First-principles data

| Crystal | Symmetry | Theory | Remark | Highest-frequency Γ mode without LO–TO splitting [1/cm] |
|---|---|---|---|---|
| NaLiBe₂P₂ | P3̄m1 | PBEsol | without LO-TO splitting | 674 |
| Nb2PtAl3 | P63/mmc | PET-MAD-S 1.6 (machine-learned potential) | without LO-TO splitting | 545 |
| Ti₂NiZn₅ | I4/mmm | PBEsol | without LO-TO splitting | 314 |
| BaRhAg₂In₄ | R3̄m | PBEsol | without LO-TO splitting | 149 |
| Mo₈Cr | I4/mmm | SevenNet-l3i5 (machine-learned potential) | without LO-TO splitting | 207 |
| LaNiBi | F-43m | PET-OMat-S (machine-learned potential) | without LO-TO splitting | 132 |
| HfZr4Zn5 | P4/mmm | MACE-MPA-0 (machine-learned potential) | without LO-TO splitting | 186 |
| Ta₄FePt | P4/mcc | PET-OMat-S (machine-learned potential) | without LO-TO splitting | 315 |